## beta-Ge3N4 [P63/m], B substituting for Ge, 1 in 12
GGA-PBE results
remark: doubtful
net spin moment of the cell: 0.304 μB
largest spin moment on one atom: 0.178 μB